Relaxed structures from a DFT study of an O vacancy holding one H in amorphous In-W oxide (In:W = 5:1)

They can include metastable forms and reference structures, such as a clean host or a free molecule. Learned potentials proposed many of the starting structures, and made any amorphous part.

A periodic cell (HIn50O104W10, charge +1), relaxed in r2SCAN:
165
Lattice="13.2757 0 0 0 13.2757 0 0 0 13.2757" pbc="T T T"
In 1.26 0.173 0.031
In 7.274 0.814 0.025
O 3.322 10.433 0.574
In 5.319 4.124 0.774
O 9.587 5.505 0.784
O 5.852 7.917 0.762
In 0.258 3.086 0.894
O 1.073 8.999 1.108
O 9.858 1.476 1.191
O 4.014 5.766 1.246
O 13.092 1.008 1.276
O 11.992 6.386 1.267
O 11.681 9.393 1.47
O 3.973 2.526 1.565
O 5.289 12.101 1.562
O 1.146 11.703 1.689
W 4.741 7.227 1.935
W 2.196 10.274 2.04
O 9.831 11.724 1.966
O 7.297 0.855 2.069
W 10.689 5.309 2.183
O 1.635 3.52 2.448
O 6.564 4.159 2.403
O 12.126 4.069 2.498
In 12.915 8.008 2.47
O 3.427 8.328 2.513
O 9.601 3.885 2.826
O 2.045 0.887 2.992
In 7.824 2.646 3.017
In 0.155 13.255 3.031
W 3.073 2.394 3.165
O 0.904 6.557 3.222
In 10.815 10.29 3.17
O 3.347 11.07 3.215
In 8.641 12.897 3.213
O 5.584 6.663 3.399
O 10.548 6.46 3.517
O 1.343 9.398 3.583
In 5.035 12.288 3.669
O 4.423 1.153 3.939
In 0.63 4.628 3.929
O 12.543 11.548 3.887
O 7.045 11.69 3.87
O 3.891 3.883 3.996
In 10.844 2.699 4.068
O 9.105 1.4 4.217
O 9.365 8.918 4.2
O 12.093 1.075 4.271
In 5.788 4.689 4.292
O 11.926 8.741 4.311
In 2.218 7.546 4.444
O 9.773 11.623 4.627
O 1.889 2.739 4.899
O 6.793 2.947 4.89
In 8.044 10.311 5.038
O 12.496 3.746 5.187
In 0.209 10.102 5.213
O 6.391 8.864 5.28
W 10.316 7.686 5.376
In 11.459 12.59 5.455
O 9.778 3.594 5.67
O 1.618 5.617 5.686
O 8.998 6.624 5.689
O 3.81 8.033 5.689
In 5.222 1.429 5.841
O 5.069 12.406 5.799
In 0.185 1.96 5.955
O 5.622 5.964 6.046
O 11.698 6.551 6.062
O 1.005 8.346 6.079
O 0.243 13.202 6.089
In 8.297 2.464 6.4
W 5.61 7.744 6.39
In 2.671 3.984 6.455
O 4.738 3.404 6.551
O 1.937 10.896 6.597
O 12.208 10.904 6.707
O 7.007 0.947 6.788
In 11.217 4.482 6.779
O 10.192 8.761 6.858
O 10.424 0.205 7.033
O 7.867 10.692 7.062
In 0.346 6.659 7.151
In 3.425 12.267 7.158
In 2.608 8.992 7.345
O 3.805 1.021 7.39
O 11.876 2.398 7.479
O 7.236 4.264 7.455
O 7.155 7.623 7.534
In 6.702 12.321 7.477
O 1.402 2.692 7.589
In 0.403 12.161 7.84
O 4.732 8.382 7.94
W 5.485 4.242 8.038
O 3.686 4.981 8.122
O 12.663 5.114 8.295
In 11.576 9.749 8.334
O 9.94 5.028 8.423
O 1.981 7.258 8.444
O 9.267 2.135 8.499
In 8.319 9.192 8.46
O 4.953 11.621 8.487
W 10.776 1.031 8.584
In 8.039 5.987 8.605
O 12.502 7.904 8.765
O 2.126 12.707 8.935
O 12.567 0.398 9.024
In 2.597 1.552 9.051
In 13.141 3.175 9.071
O 5.789 5.758 9.121
O 5.545 3.005 9.311
O 2.817 9.725 9.263
O 13.012 10.913 9.4
In 11.176 6.431 9.478
In 3.87 6.707 9.533
O 9.302 7.525 9.456
O 9.896 10.189 9.538
O 7.125 12.905 9.508
In 4.886 9.835 9.719
O 10.196 13.021 9.792
O 11.379 2.445 10.039
O 7.022 9.866 10.033
In 9.668 3.601 10.083
O 1.538 2.996 10.21
In 5.168 12.932 10.236
In 0.97 7.658 10.289
O 7.909 4.692 10.384
O 3.944 1.22 10.596
In 1.939 11.055 10.572
In 8.454 11.791 10.572
H 13.052 6.16 10.695
O 4.935 8.045 10.807
In 12.168 12.341 10.757
O 2.423 6.222 10.927
In 6.084 3.855 11.197
O 10.514 5.348 11.243
O 4.037 11.322 11.199
In 9.895 8.931 11.366
O 1.036 9.31 11.468
In 2.1 4.32 11.716
O 0.751 12.285 11.732
O 9.12 2.606 11.939
O 11.658 7.931 11.901
In 6.561 8.568 11.997
O 4.106 3.886 12.124
O 11.442 10.795 12.056
O 8.38 7.697 12.155
O 8.722 10.471 12.162
O 11.459 0.321 12.344
In 8.541 5.671 12.266
O 5.826 12.93 12.306
O 8.861 13.225 12.355
In 12.137 5.909 12.49
In 3.876 1.756 12.638
O 6.583 5.182 12.72
O 6.034 2.376 12.789
W 10.465 1.763 12.855
O 1.8 2.209 12.909
In 12.829 9.476 12.915
O 5.85 10.303 12.86
O 0.526 4.794 12.955
O 11.615 3.111 13.083
W 4.719 11.627 13.22
O 3.325 13.06 13.217
In 10.017 11.705 13.264

A periodic cell (HIn50O104W10, charge +1), relaxed in HSE06:
165
Lattice="13.2757 0 0 0 13.2757 0 0 0 13.2757" pbc="T T T"
In 1.291 0.185 0.017
In 9.967 11.628 0.021
O 3.322 10.441 0.583
O 5.809 7.892 0.74
In 5.313 4.089 0.783
O 9.584 5.497 0.801
In 0.291 3.104 0.891
O 1.058 9.031 1.104
O 9.959 1.381 1.177
O 4.013 5.737 1.241
O 13.146 1.019 1.265
O 11.981 6.39 1.251
O 11.681 9.394 1.489
O 3.958 2.516 1.592
O 5.285 12.079 1.581
O 1.176 11.712 1.712
W 4.722 7.201 1.919
O 7.364 0.877 2.018
W 2.196 10.277 2.039
O 9.743 11.644 1.979
W 10.704 5.298 2.181
O 6.554 4.125 2.406
O 1.637 3.522 2.467
O 12.152 4.108 2.509
In 12.917 8.01 2.46
O 3.412 8.293 2.5
O 9.633 3.855 2.817
O 2.035 0.903 3.043
In 7.83 2.644 3.028
In 0.148 13.269 3.022
W 3.069 2.392 3.183
O 0.886 6.568 3.247
In 10.813 10.287 3.182
O 3.357 11.037 3.214
In 8.634 12.896 3.209
O 5.585 6.646 3.363
O 10.548 6.443 3.5
O 1.343 9.402 3.581
In 5.019 12.269 3.695
In 0.62 4.633 3.938
O 12.545 11.558 3.883
O 7.038 11.708 3.89
O 4.417 1.142 3.957
O 3.902 3.858 4.014
In 10.832 2.683 4.096
O 9.095 1.392 4.206
O 9.371 8.937 4.21
O 12.092 1.073 4.265
In 5.787 4.683 4.278
O 11.923 8.735 4.307
In 2.205 7.558 4.448
O 9.779 11.639 4.629
O 1.885 2.763 4.908
O 6.795 2.959 4.897
In 8.046 10.322 5.029
O 12.486 3.738 5.184
In 0.207 10.104 5.205
O 6.383 8.855 5.291
W 10.327 7.696 5.373
In 11.466 12.591 5.455
O 9.011 6.645 5.649
O 9.778 3.56 5.701
O 1.598 5.617 5.701
O 3.803 8.021 5.686
O 5.059 12.4 5.813
In 5.197 1.424 5.857
In 0.195 1.966 5.956
O 5.623 5.974 6.016
O 11.69 6.545 6.061
O 1.004 8.354 6.078
O 0.22 13.217 6.108
In 8.266 2.477 6.42
W 5.602 7.738 6.384
In 2.661 3.995 6.462
O 4.723 3.398 6.584
O 1.944 10.901 6.596
O 12.218 10.896 6.701
O 6.984 0.954 6.802
In 11.214 4.48 6.78
O 10.202 8.75 6.849
O 10.468 0.227 7.042
O 7.844 10.688 7.049
In 0.332 6.674 7.148
In 3.427 12.256 7.179
In 2.602 8.999 7.337
O 3.781 1.009 7.382
O 11.897 2.417 7.473
O 7.214 4.268 7.474
O 7.142 7.606 7.531
In 6.699 12.324 7.481
O 1.414 2.696 7.588
In 0.398 12.167 7.842
O 4.721 8.377 7.923
W 5.472 4.253 8.048
O 3.689 5.013 8.101
O 12.658 5.126 8.293
In 11.566 9.764 8.335
O 9.922 5.04 8.422
O 9.289 2.136 8.508
O 1.954 7.29 8.451
In 8.277 9.193 8.451
O 4.963 11.633 8.499
W 10.813 1.062 8.577
In 8.019 5.987 8.635
O 12.471 7.911 8.769
O 2.117 12.703 8.925
O 12.591 0.442 9.026
In 2.605 1.53 9.055
In 13.168 3.194 9.057
O 5.775 5.764 9.122
O 2.821 9.763 9.236
O 5.519 3.036 9.326
O 12.972 10.949 9.392
In 11.164 6.425 9.456
In 3.843 6.705 9.522
O 9.289 7.529 9.452
O 9.87 10.176 9.513
O 7.147 12.837 9.521
In 4.875 9.822 9.699
O 10.243 13.041 9.772
O 11.397 2.505 10.001
O 6.981 9.778 10.028
In 9.667 3.607 10.09
O 1.561 2.992 10.193
In 0.954 7.658 10.292
In 5.202 12.892 10.27
O 7.906 4.681 10.402
In 8.563 11.82 10.549
O 3.973 1.182 10.582
In 1.962 11.048 10.583
H 13.021 6.199 10.706
O 4.86 8.042 10.803
In 12.217 12.391 10.769
O 2.394 6.2 10.895
In 6.085 3.837 11.213
O 10.504 5.375 11.241
O 4.056 11.302 11.213
In 9.808 8.838 11.308
O 0.992 9.318 11.448
In 2.109 4.309 11.706
O 0.817 12.331 11.696
O 11.598 7.967 11.92
O 9.151 2.596 11.96
In 6.488 8.547 11.976
O 4.11 3.868 12.129
O 8.293 7.656 12.127
O 8.762 10.441 12.096
O 11.514 10.942 12.148
O 11.572 0.5 12.234
In 8.527 5.65 12.3
O 5.856 12.901 12.333
O 8.913 13.183 12.35
In 12.126 5.921 12.487
In 3.888 1.742 12.612
O 6.589 5.126 12.743
O 6.037 2.343 12.771
W 10.528 1.804 12.867
O 1.825 2.215 12.902
O 0.521 4.788 12.916
In 12.789 9.489 12.911
O 5.849 10.288 12.89
O 11.604 3.191 13.162
W 4.738 11.618 13.243
O 3.355 13.063 13.219
In 7.326 0.814 13.261

A periodic cell (HIn50O104W10, charge -1), relaxed in r2SCAN:
165
Lattice="13.2757 0 0 0 13.2757 0 0 0 13.2757" pbc="T T T"
In 7.383 0.869 0.01
In 1.294 0.134 0.085
O 3.324 10.421 0.596
In 5.33 4.102 0.782
O 5.782 7.857 0.758
In 0.222 3.049 0.909
O 9.427 5.608 0.884
O 9.759 1.453 0.961
O 11.973 6.303 1.144
O 1.057 9.005 1.101
O 13.115 0.99 1.313
O 3.973 5.709 1.298
O 11.665 9.37 1.456
O 3.97 2.511 1.596
O 5.308 12.034 1.607
O 1.143 11.709 1.707
O 9.844 11.773 1.927
W 4.698 7.18 1.959
W 2.18 10.268 2.041
O 7.291 0.863 2.061
W 10.679 5.342 2.118
O 6.557 4.15 2.418
In 12.874 7.994 2.439
O 1.623 3.485 2.476
O 12.133 4.054 2.529
O 3.388 8.287 2.534
O 9.631 3.862 2.775
O 2.066 0.854 3.02
In 7.853 2.655 3.007
In 0.155 0.005 3.085
In 10.806 10.318 3.135
W 3.061 2.384 3.187
O 0.847 6.555 3.195
O 3.335 11.043 3.234
In 8.634 12.905 3.199
O 10.574 6.491 3.449
O 5.574 6.646 3.412
O 1.308 9.401 3.579
In 5.018 12.272 3.698
In 0.586 4.623 3.92
O 12.523 11.582 3.911
O 7.044 11.705 3.887
O 4.434 1.143 3.956
O 3.884 3.877 4.019
In 10.874 2.736 4.051
O 9.351 8.943 4.138
O 9.139 1.406 4.186
O 12.092 1.098 4.309
In 5.79 4.666 4.314
O 11.907 8.773 4.299
In 2.17 7.54 4.431
O 9.766 11.639 4.616
O 1.881 2.711 4.921
O 6.833 2.948 4.896
In 8.045 10.307 5.029
O 6.354 8.887 5.241
In 0.18 10.134 5.215
O 12.512 3.734 5.258
W 10.303 7.712 5.348
In 11.415 12.628 5.492
O 1.6 5.654 5.639
O 8.976 6.644 5.614
O 9.824 3.596 5.679
O 3.776 8.026 5.671
In 5.239 1.438 5.842
O 5.058 12.373 5.815
O 5.604 5.967 6.036
O 11.671 6.576 5.999
In 0.175 2 6.066
O 0.992 8.378 6.063
O 0.197 13.254 6.147
In 8.348 2.45 6.42
In 2.662 4.017 6.412
W 5.584 7.761 6.357
O 4.732 3.414 6.539
O 1.901 10.933 6.569
O 7.031 0.929 6.741
O 12.179 10.941 6.724
In 11.235 4.494 6.832
O 10.148 8.786 6.816
O 10.429 0.331 7.044
O 7.865 10.682 7.054
In 0.317 6.744 7.152
In 3.431 12.24 7.203
In 2.581 9.019 7.337
O 3.817 1.012 7.356
O 7.219 4.279 7.434
O 7.139 7.633 7.473
In 6.719 12.327 7.463
O 1.407 2.77 7.613
O 11.877 2.521 7.802
O 4.733 8.432 7.895
In 0.399 12.196 7.875
W 5.463 4.314 8.007
O 3.659 5.059 8.025
O 12.702 5.224 8.222
O 9.952 5.036 8.449
In 11.547 9.797 8.366
O 9.241 2.175 8.455
O 1.931 7.356 8.518
In 8.293 9.173 8.453
O 5 11.658 8.502
In 8.024 5.992 8.569
W 10.764 1.037 8.688
O 12.426 7.944 8.703
O 2.136 12.752 8.934
In 2.714 1.56 9.043
O 5.745 5.84 9.049
O 12.572 0.451 9.089
O 2.886 9.925 9.139
In 0.033 3.384 9.202
O 5.474 3.095 9.303
O 9.236 7.505 9.42
O 13.019 10.943 9.414
In 11.145 6.483 9.522
In 3.785 6.709 9.511
O 7.169 12.906 9.487
O 9.848 10.138 9.558
In 4.901 9.843 9.689
O 10.242 12.815 9.656
O 7.008 9.832 10.045
In 9.609 3.623 10.073
O 1.862 3.046 10.154
O 7.841 4.727 10.333
In 5.251 12.888 10.292
In 0.811 7.475 10.429
O 10.831 1.994 10.46
In 8.499 11.781 10.535
O 4.054 1.186 10.618
In 1.955 11.025 10.592
H 12.502 3.882 10.663
O 4.836 8.054 10.784
In 12.211 12.37 10.793
O 2.423 6.134 10.933
In 6.105 3.81 11.216
O 4.074 11.302 11.231
O 10.463 5.35 11.266
In 9.819 8.974 11.445
O 1.063 9.283 11.433
O 0.806 12.291 11.748
In 2.141 4.263 11.788
O 11.573 7.978 11.861
O 8.941 2.836 12.047
In 6.461 8.475 11.987
O 8.306 7.685 12.14
O 11.476 10.828 12.072
O 8.875 0.045 12.161
O 4.144 3.855 12.193
O 8.746 10.578 12.211
In 8.542 5.642 12.268
In 12.321 5.913 12.298
O 11.455 0.286 12.392
O 5.911 12.874 12.371
In 3.893 1.721 12.649
W 10.409 1.83 12.636
O 6.568 5.181 12.716
O 6.041 2.342 12.805
O 1.808 2.156 12.923
In 12.823 9.452 12.865
O 5.85 10.231 12.896
O 11.589 3.102 13.055
O 0.611 4.756 13.057
W 4.769 11.599 13.246
In 10.087 11.88 13.215
O 3.373 13.035 13.255

A periodic cell (HIn50O104W10, charge -1), relaxed in HSE06:
165
Lattice="13.2757 0 0 0 13.2757 0 0 0 13.2757" pbc="T T T"
In 7.379 0.85 0.008
In 1.322 0.13 0.074
O 3.328 10.415 0.606
O 5.738 7.84 0.734
In 5.325 4.067 0.79
O 9.793 1.471 0.949
In 0.247 3.047 0.905
O 9.455 5.576 0.879
O 11.981 6.291 1.12
O 1.049 9.029 1.11
O 13.163 0.984 1.303
O 3.981 5.682 1.299
O 11.672 9.356 1.476
O 3.956 2.499 1.625
O 5.306 12.017 1.611
O 1.179 11.713 1.726
W 4.689 7.156 1.949
O 9.838 11.764 1.912
O 7.332 0.875 2.045
W 2.185 10.265 2.047
W 10.705 5.336 2.112
O 6.549 4.109 2.419
In 12.878 7.992 2.444
O 1.625 3.481 2.493
O 12.145 4.065 2.525
O 3.38 8.245 2.536
O 9.653 3.874 2.801
In 7.871 2.657 3.021
In 0.155 0.019 3.083
O 2.059 0.869 3.081
In 10.813 10.329 3.13
W 3.059 2.387 3.204
O 0.829 6.56 3.225
O 3.354 11.015 3.228
In 8.643 12.903 3.186
O 10.602 6.501 3.416
O 5.595 6.628 3.374
O 1.321 9.404 3.587
In 5.016 12.262 3.711
In 0.583 4.621 3.932
O 12.537 11.594 3.912
O 7.049 11.717 3.887
O 4.432 1.133 3.973
O 3.902 3.852 4.036
In 10.866 2.73 4.075
O 9.362 8.975 4.125
O 9.147 1.4 4.159
O 12.094 1.101 4.302
In 5.798 4.662 4.299
O 11.908 8.784 4.3
In 2.159 7.543 4.446
O 9.779 11.657 4.606
O 1.875 2.75 4.934
O 6.843 2.966 4.909
In 8.052 10.318 5.013
In 0.182 10.137 5.212
O 12.501 3.731 5.259
W 10.312 7.73 5.329
O 6.347 8.875 5.25
O 8.982 6.676 5.54
In 11.424 12.636 5.49
O 9.827 3.56 5.716
O 1.586 5.66 5.654
O 3.771 8.015 5.677
O 5.051 12.37 5.822
In 5.216 1.44 5.856
O 5.604 5.98 6.008
O 11.653 6.581 5.992
In 0.185 2.016 6.073
O 0.99 8.385 6.072
O 0.177 0.003 6.17
In 2.653 4.036 6.429
W 5.577 7.757 6.354
In 8.311 2.479 6.46
O 4.72 3.412 6.578
O 1.907 10.931 6.572
O 12.188 10.938 6.717
O 7.005 0.942 6.758
In 11.225 4.5 6.836
O 10.139 8.783 6.794
O 7.836 10.686 7.03
O 10.474 0.336 7.063
In 0.291 6.766 7.158
In 3.428 12.235 7.21
O 3.792 1.005 7.349
In 2.571 9.018 7.343
O 7.202 4.294 7.459
O 7.127 7.625 7.476
In 6.705 12.331 7.459
O 1.409 2.792 7.618
O 11.89 2.539 7.815
O 4.721 8.429 7.883
In 0.394 12.198 7.873
W 5.454 4.322 8.023
O 3.666 5.082 8.019
O 12.684 5.239 8.212
O 9.931 5.062 8.45
In 8.261 9.186 8.436
In 11.537 9.812 8.361
O 9.256 2.178 8.456
O 1.904 7.372 8.537
O 4.997 11.661 8.504
In 8.002 6.008 8.613
W 10.789 1.059 8.691
O 12.382 7.952 8.688
O 2.128 12.747 8.915
In 2.704 1.535 9.046
O 12.58 0.467 9.094
O 5.731 5.848 9.05
O 2.884 9.94 9.129
In 0.04 3.406 9.199
O 5.465 3.126 9.325
O 9.222 7.529 9.433
O 12.995 10.961 9.403
In 11.132 6.492 9.514
In 3.764 6.709 9.504
O 9.824 10.149 9.519
O 7.166 12.851 9.492
In 4.891 9.832 9.669
O 10.263 12.847 9.66
O 6.975 9.766 10.038
In 9.613 3.638 10.071
O 1.844 3.002 10.164
O 7.838 4.726 10.349
In 5.259 12.849 10.309
O 10.852 2.031 10.439
In 0.811 7.447 10.461
In 8.562 11.82 10.523
O 4.072 1.156 10.597
In 1.958 10.996 10.606
H 12.522 3.951 10.65
O 4.784 8.055 10.775
In 12.252 12.397 10.799
O 2.427 6.099 10.914
In 6.116 3.793 11.237
O 4.08 11.277 11.238
O 10.459 5.37 11.257
In 9.731 8.917 11.381
O 1.033 9.274 11.434
O 0.864 12.342 11.701
In 2.15 4.24 11.776
O 11.496 8.008 11.865
O 8.963 2.834 12.032
In 6.4 8.461 11.972
O 8.234 7.659 12.125
O 11.558 10.905 12.122
O 8.884 0.043 12.182
O 4.149 3.832 12.198
O 8.804 10.586 12.157
In 8.541 5.633 12.289
In 12.333 5.919 12.278
O 11.461 0.314 12.368
O 5.915 12.848 12.382
In 3.901 1.702 12.618
W 10.425 1.84 12.632
O 6.587 5.127 12.743
O 6.035 2.312 12.797
O 1.838 2.143 12.929
In 12.78 9.422 12.861
O 5.851 10.223 12.909
O 11.611 3.092 13.048
O 0.615 4.727 13.029
In 10.108 11.878 13.209
W 4.775 11.582 13.261
O 3.395 13.026 13.253

A periodic cell (HIn50O104W10, charge +1), relaxed in r2SCAN:
165
Lattice="13.2757 0 0 0 13.2757 0 0 0 13.2757" pbc="T T T"
In 10.036 11.843 0.006
O 3.527 12.983 0.012
In 1.448 0.121 0.101
O 11.435 3.422 0.136
O 3.331 10.374 0.582
In 5.35 4.134 0.762
In 0.266 3.028 0.907
O 9.457 5.611 0.86
O 12.016 6.352 1.053
O 5.886 7.841 1.143
O 1.024 9.029 1.086
O 13.149 0.967 1.223
O 10 1.314 1.221
O 3.983 5.725 1.328
O 11.627 9.336 1.451
O 5.441 11.826 1.541
O 4.067 2.513 1.567
O 1.16 11.709 1.662
O 9.683 11.633 1.944
O 7.339 0.91 2.013
W 10.775 5.279 2.037
W 2.184 10.26 2.029
W 4.633 7.141 2.16
O 1.701 3.524 2.408
O 6.572 4.239 2.409
In 12.891 7.974 2.414
O 12.237 4.082 2.531
O 3.332 8.3 2.564
O 9.691 3.822 2.698
O 2.062 0.879 2.931
In 7.865 2.702 2.966
In 0.154 13.253 3.011
W 3.091 2.385 3.123
In 10.802 10.296 3.137
O 0.888 6.558 3.196
O 3.341 11.062 3.196
In 8.659 12.942 3.197
O 10.692 6.41 3.384
O 1.314 9.41 3.586
In 5.031 12.268 3.623
O 5.348 6.61 3.695
O 4.428 1.112 3.918
In 0.632 4.62 3.902
O 12.534 11.542 3.858
O 7.047 11.761 3.852
In 10.883 2.735 4.045
O 3.893 3.846 4.006
O 9.373 8.921 4.126
O 12.101 1.082 4.24
O 9.117 1.438 4.211
O 11.924 8.728 4.288
In 5.782 4.619 4.366
In 2.12 7.544 4.51
O 9.781 11.638 4.59
O 1.876 2.734 4.846
O 6.818 2.907 4.846
In 8.004 10.29 4.899
O 12.514 3.76 5.196
In 0.202 10.122 5.221
W 10.354 7.702 5.319
O 6.333 8.855 5.26
In 11.452 12.588 5.436
O 9.041 6.608 5.505
O 9.785 3.623 5.64
O 1.588 5.634 5.691
O 3.742 8.013 5.734
In 5.225 1.373 5.822
O 5.079 12.36 5.779
In 0.206 1.952 5.914
O 0.242 13.191 6.044
O 11.708 6.559 6.055
O 0.961 8.367 6.134
O 5.575 5.884 6.151
In 8.336 2.423 6.33
In 2.668 3.976 6.395
W 5.563 7.703 6.364
O 4.733 3.358 6.519
O 1.939 10.887 6.61
O 7.031 0.939 6.749
O 12.21 10.917 6.724
In 11.216 4.519 6.762
O 10.163 8.742 6.809
O 7.901 10.741 6.896
O 10.464 0.261 7.01
In 0.317 6.683 7.206
In 3.498 12.183 7.2
O 3.869 0.957 7.401
O 11.906 2.448 7.401
O 7.232 4.224 7.443
O 7.187 7.573 7.404
In 2.59 8.994 7.403
In 6.731 12.313 7.43
O 1.45 2.666 7.546
In 0.436 12.208 7.824
O 4.779 8.318 7.941
W 5.474 4.24 7.987
O 3.651 4.965 8.061
In 8.351 9.208 8.196
O 12.653 5.141 8.339
O 9.891 5.078 8.382
In 11.612 9.839 8.421
W 10.872 1.154 8.514
O 9.298 2.154 8.5
O 5.062 11.563 8.511
In 7.965 5.996 8.591
O 1.891 7.311 8.552
O 12.425 7.939 8.803
O 2.188 12.669 8.905
O 12.709 0.584 8.973
In 13.242 3.189 9.021
In 2.686 1.488 9.055
O 5.752 5.74 9.112
O 5.51 3.021 9.282
O 2.979 9.763 9.257
O 9.215 7.554 9.418
O 9.833 10.278 9.403
O 13.02 11.058 9.442
O 7.209 12.94 9.445
In 11.087 6.481 9.451
In 3.75 6.621 9.48
In 5.053 9.737 9.787
O 10.427 13.117 9.775
O 11.425 2.611 9.921
O 7.163 9.688 9.878
In 9.674 3.652 10.067
O 1.608 2.884 10.186
In 5.282 12.854 10.259
O 7.891 4.71 10.392
In 8.713 12.03 10.434
In 0.844 7.496 10.481
In 1.996 11.019 10.546
O 4.066 1.155 10.612
O 4.759 7.911 10.818
In 12.392 12.647 10.801
O 2.369 6.042 10.908
In 9.135 8.983 11.09
In 6.069 3.888 11.156
O 10.534 5.42 11.233
O 4.133 11.264 11.208
O 0.931 9.344 11.429
O 1.028 12.485 11.617
In 2.157 4.139 11.736
O 9.134 2.852 12.046
O 8.798 10.76 12.045
O 11.693 0.922 12.127
O 11.043 8.389 12.128
O 4.174 3.841 12.152
O 8.116 7.614 12.215
O 9.067 0.181 12.283
In 8.591 5.614 12.278
In 12.402 5.975 12.267
In 6.102 7.797 12.321
O 6.032 12.723 12.323
O 11.792 11.387 12.382
O 6.453 5.403 12.644
In 3.999 1.672 12.657
O 6.147 2.398 12.751
O 5.776 9.946 12.777
W 10.494 1.96 12.933
O 0.547 4.607 12.886
In 12.766 9.65 12.903
O 1.937 2.158 12.954
H 10.674 8.244 13.018
In 7.359 0.797 13.249
W 4.857 11.419 13.184

A periodic cell (HIn50O104W10, charge +1), relaxed in HSE06:
165
Lattice="13.2757 0 0 0 13.2757 0 0 0 13.2757" pbc="T T T"
In 7.364 0.785 0.003
In 10.006 11.754 0.036
In 1.395 0.142 0.067
O 11.5 3.341 0.068
O 3.357 10.393 0.603
In 5.35 4.077 0.763
O 5.745 7.807 0.783
In 0.294 3.047 0.912
O 9.506 5.578 0.852
O 12.014 6.361 1.072
O 1.044 9.051 1.098
O 13.178 0.98 1.248
O 10.005 1.308 1.182
O 3.972 5.663 1.291
O 11.656 9.362 1.468
O 4.029 2.485 1.592
O 5.371 11.968 1.577
O 1.215 11.708 1.704
O 7.386 0.893 2.028
W 4.653 7.139 1.967
O 9.685 11.616 1.975
W 10.78 5.287 2.067
W 2.224 10.261 2.055
O 1.695 3.511 2.442
O 6.584 4.152 2.389
In 12.907 7.98 2.408
O 12.245 4.111 2.507
O 3.357 8.262 2.503
O 9.717 3.818 2.729
O 2.063 0.89 3.017
In 7.883 2.68 2.999
In 0.172 13.264 3.026
W 3.097 2.387 3.153
O 0.876 6.562 3.213
In 10.814 10.294 3.162
O 3.381 11.028 3.219
In 8.653 12.918 3.226
O 10.669 6.42 3.393
O 5.522 6.631 3.421
O 1.348 9.405 3.587
In 5.037 12.274 3.686
In 0.631 4.624 3.912
O 12.549 11.553 3.864
O 7.051 11.737 3.895
O 4.436 1.115 3.954
O 3.925 3.833 4.011
In 10.873 2.713 4.075
O 12.11 1.08 4.245
O 9.117 1.419 4.217
O 9.384 8.943 4.154
In 5.804 4.665 4.277
O 11.93 8.729 4.286
In 2.152 7.539 4.471
O 9.792 11.644 4.62
O 1.887 2.769 4.878
O 6.821 2.959 4.864
In 8.034 10.296 4.965
O 12.506 3.75 5.184
In 0.212 10.116 5.205
W 10.358 7.714 5.336
O 6.35 8.847 5.255
In 11.471 12.596 5.44
O 9.051 6.634 5.516
O 9.796 3.587 5.675
O 1.584 5.638 5.694
O 3.767 8.006 5.681
O 5.07 12.374 5.815
In 5.195 1.408 5.855
In 0.222 1.966 5.929
O 5.59 5.942 6.024
O 11.704 6.562 6.057
O 0.98 8.357 6.098
O 0.223 13.215 6.084
W 5.57 7.722 6.348
In 8.292 2.468 6.358
In 2.663 4.002 6.421
O 4.716 3.379 6.572
O 1.932 10.898 6.577
O 12.214 10.902 6.698
O 7.001 0.966 6.777
In 11.226 4.516 6.757
O 10.163 8.744 6.812
O 10.498 0.261 7.026
O 7.831 10.695 6.973
In 0.319 6.699 7.194
In 3.459 12.196 7.208
O 3.811 0.963 7.385
O 11.921 2.453 7.419
O 7.207 4.259 7.447
O 7.152 7.578 7.444
In 2.576 8.99 7.352
In 6.712 12.333 7.432
O 1.442 2.697 7.56
In 0.409 12.185 7.83
O 4.732 8.36 7.894
W 5.468 4.269 8.016
O 3.665 5.019 8.049
O 12.663 5.147 8.321
In 8.237 9.199 8.337
O 9.902 5.08 8.375
In 11.552 9.819 8.361
W 10.883 1.157 8.518
O 9.318 2.157 8.503
O 5.035 11.605 8.504
In 7.981 5.994 8.606
O 1.879 7.345 8.552
O 12.393 7.942 8.783
O 2.139 12.685 8.909
O 12.681 0.56 8.991
In 13.24 3.21 9.031
In 2.656 1.488 9.051
O 5.743 5.781 9.086
O 2.898 9.873 9.155
O 5.506 3.06 9.305
In 11.11 6.45 9.434
O 9.238 7.554 9.428
O 9.79 10.244 9.424
O 12.93 11.04 9.409
In 3.738 6.639 9.497
O 7.195 12.824 9.478
In 4.918 9.769 9.682
O 10.393 13.124 9.767
O 11.435 2.616 9.926
O 6.983 9.498 10.024
In 9.688 3.658 10.072
O 1.605 2.9 10.184
In 5.267 12.835 10.281
O 7.908 4.704 10.367
In 0.823 7.49 10.476
In 8.736 12.038 10.496
O 4.049 1.135 10.579
In 1.995 11.026 10.566
O 4.656 7.995 10.806
In 12.343 12.582 10.784
O 2.345 6.038 10.877
In 9.389 8.917 11.146
In 6.125 3.804 11.192
O 10.53 5.435 11.237
O 4.11 11.255 11.22
O 0.944 9.34 11.411
In 2.17 4.157 11.73
O 0.952 12.402 11.659
O 9.165 2.747 11.992
In 6.267 8.288 12.006
O 8.815 10.665 12.029
O 11.687 0.822 12.129
O 4.176 3.813 12.139
O 8.162 7.626 12.17
O 11.156 8.335 12.235
O 9.03 0.076 12.317
In 8.566 5.624 12.299
In 12.399 5.96 12.286
O 11.721 11.301 12.346
O 5.963 12.806 12.341
In 3.973 1.675 12.614
O 6.588 5.141 12.702
O 6.101 2.31 12.753
W 10.525 1.913 12.903
O 1.92 2.153 12.936
O 0.575 4.626 12.896
In 12.845 9.689 12.929
O 5.858 10.154 12.86
H 10.814 8.257 13.143
W 4.812 11.529 13.237
O 3.458 13.004 13.249
